Calculated properties

Formula  Space group  System  Theory  Result
L12 CrPt3  Pm-3m  (100) surface, ending in CrPt over 2 Pt and CrPt and, on the other side, ending in 2 Pt over CrPt  r2SCAN  mean surface energy 2.23 J/m²; mean tensile surface stress averaged over directions 1.8 N/m
(101) Ir2ZnB2 surface  I4/mmm, #139  top layer Zn, then B and, on the other side, top layer B, then Ir  r2SCAN  mean surface energy 2.13 J/m²; mean tensile surface stress averaged over directions 2.7 N/m
(100) MgCu4In surface  F-43m, #216  top layer Mg, then 2 Cu and, on the other side, top layer 2 Cu, then In  r2SCAN  mean surface energy 1.39 J/m²; mean tensile surface stress averaged over directions 0.8 N/m
(10-11) Sc2ZrO surface  P63/mmc, #194  top layer Sc, then O and, on the other side, top layer Zr, then Sc and O  r2SCAN  mean surface energy 1.44 J/m²; mean tensile surface stress averaged over directions 1.2 N/m
(100) Sc4Cu3Ag surface  P4/mmm, #123  top layer Ag (out of Cu3Ag), then 4 Sc and, on the other side, top layer 3 Cu (out of Cu3Ag), then 4 Sc  r2SCAN  mean surface energy 1.65 J/m²; mean tensile surface stress averaged over directions 1.2 N/m
(10-10) ThAu2 surface  P6/mmm, #191  top layer Th, then Au and, on the other side, top layer Au, then Au  r2SCAN  mean surface energy 1.55 J/m²; mean tensile surface stress averaged over directions 0.0 N/m
CeCr2Si2C  P4/mmm  (001) surface, ending in Ce over Si and, on the other side, ending in Si over Cr2C  r2SCAN  mean surface energy 1.71 J/m²; mean tensile surface stress averaged over directions 0.6 N/m
(010) La5Gd3O12 surface  P1, #1  top layer GdO3, then La and, on the other side, top layer Gd, then 2 O  r2SCAN  mean surface energy 1.00 J/m²; filled surface states above valence top 0.29 eV; empty surface states below conduction bottom 0.62 eV; mean tensile surface stress averaged over directions 0.4 N/m
(010) Y6CrGe2S14 surface  P1, #1  top layer S, then S and Y  r2SCAN  mean surface energy 0.65 J/m²; mean tensile surface stress averaged over directions 2.0 N/m
(010) Ca8Al3 surface  P-1, #2  top layer half a plane of Ca, then Al and 2 Ca and, on the other side, top layer half a plane of Ca, then Ca2Al  r2SCAN  mean surface energy 0.72 J/m²; mean tensile surface stress averaged over directions 0.4 N/m
Zr2Al3  Fdd2  (111) surface, ending in Zr over Al and, on the other side, ending in Al over Al and Zr  r2SCAN  mean surface energy 1.94 J/m²; mean tensile surface stress averaged over directions 1.7 N/m
(101) CaPtSi3 surface  I4mm, #107  top layer Ca, then Si and, on the other side, top layer Si, then Si and Pt  r2SCAN  mean surface energy 1.10 J/m²; mean tensile surface stress averaged over directions 1.0 N/m
(111) VCrMnAl surface  F-43m, #216  top layer V, then Mn and, on the other side, top layer Cr, then Al  r2SCAN  mean surface energy 2.53 J/m²; mean tensile surface stress averaged over directions -1.4 N/m
iron trialuminide (FeAl3)  P42/mnm, #136  (101) facet, top layer half a plane of Al, then Al and Al and, on the other side, top layer half a plane of Al, then Fe  r2SCAN  mean surface energy 2.00 J/m²; empty surface states below conduction bottom 0.16 eV; mean tensile surface stress averaged over directions 1.3 N/m
(100) In4AsP3 surface  Amm2, #38  top layer In2P2, then In2AsP and, on the other side, top layer In2AsP, then In2P2  r2SCAN+rVV10  mean surface energy 0.80 J/m²; mean tensile surface stress averaged over directions 0.5 N/m
(100) VW2Al surface  Ama2, #40  top layer VWAl, then W and, on the other side, top layer W, then VWAl  r2SCAN  mean surface energy 3.12 J/m²; mean tensile surface stress averaged over directions 0.9 N/m
(110) MgRh4 surface  I4/m, #87  top layer Mg, then Rh and, on the other side, top layer Rh, then Rh and Rh  r2SCAN  mean surface energy 2.21 J/m²; mean tensile surface stress averaged over directions 2.1 N/m
(001) RuSi2 surface  Cmce, #64  top layer half a plane of Si, then 2 Ru and, on the other side, top layer half a plane of Si, then Ru  r2SCAN  mean surface energy 2.08 J/m²; mean tensile surface stress averaged over directions 1.2 N/m
(001) MgCuAl2 surface  Cmcm, #63  top layer MgCu, then Al and, on the other side, top layer Al, then Al  r2SCAN  mean surface energy 1.45 J/m²; mean tensile surface stress averaged over directions 0.6 N/m
(001) Pd5SnSi surface  P4/mmm, #123  top layer 2 Pd, then Si and, on the other side, top layer PdSn, then 2 Pd  r2SCAN  mean surface energy 1.44 J/m²; mean tensile surface stress averaged over directions 2.2 N/m
(100) Y4RhAl surface  F-43m, #216  top layer 4 Y, then Y and, on the other side, top layer Y, then 2 Y  r2SCAN  mean surface energy 1.30 J/m²; mean tensile surface stress averaged over directions 1.6 N/m
(001) Ba7TeSe5 surface  Cmcm, #63  top layer Ba, then Se, Ba and Se and, on the other side, top layer BaTe, then Ba  r2SCAN+rVV10  mean surface energy 0.43 J/m²; mean tensile surface stress averaged over directions -0.1 N/m
(001) Gd5Au2Sb surface  I4/mcm, #140  top layer Sb, then 2 Gd and, on the other side, top layer 2 Gd, then GdAu2  r2SCAN  mean surface energy 0.85 J/m²; mean tensile surface stress averaged over directions 0.2 N/m
ZnBe2Se3  Cc  (101) surface, ending in Se over ZnBe2Se  r2SCAN  mean surface energy 0.49 J/m²; empty surface states below conduction bottom 0.25 eV; mean tensile surface stress averaged over directions 0.4 N/m
(112) Nb3O5 surface  Cc, #9  top layer 5 O, then 6 Nb  r2SCAN  mean surface energy 1.10 J/m²; mean tensile surface stress averaged over directions 0.3 N/m
(001) Sc5AsSe4 surface  Immm, #71  top layer ScSe, then ScSe and, on the other side, top layer Se, then Sc  r2SCAN  mean surface energy 0.89 J/m²; mean tensile surface stress averaged over directions 1.1 N/m
(100) Ba4SrCa4 surface  I4/mmm, #139  top layer 2 Ca, then Ba and, on the other side, top layer Ba2Sr, then 2 Ca  r2SCAN  mean surface energy 0.43 J/m²; mean tensile surface stress averaged over directions 0.2 N/m
(111) MgCu2-type SrPt2 surface  -  top layer Pt, then Sr and, on the other side, top layer Sr, then 3 Pt  r2SCAN  mean surface energy 1.21 J/m²; mean tensile surface stress averaged over directions 2.8 N/m
MnPd5S  P4/mmm  (101) surface, ending in Pd over Pd and MnS and, on the other side, ending in Pd over Pd and Pd  r2SCAN  mean surface energy 1.40 J/m²; mean tensile surface stress averaged over directions 1.4 N/m
(021) AlPSe3S surface  P1, #1  top layer 2 Se, then AlP and, on the other side, top layer SeS, then AlP  r2SCAN+rVV10  mean surface energy 0.50 J/m²; filled surface states above valence top 0.39 eV; mean tensile surface stress averaged over directions 0.4 N/m
TaW2Mo  Immm  (011) surface, ending in Mo over W and, on the other side, ending in W over Ta  r2SCAN  mean surface energy 3.76 J/m²; mean tensile surface stress averaged over directions 2.8 N/m
(001) Cr5B3 surface  I4/mcm, #140  top layer B, then 2 Cr and, on the other side, top layer 2 Cr, then CrB2  r2SCAN  mean surface energy 3.64 J/m²; mean tensile surface stress averaged over directions 0.4 N/m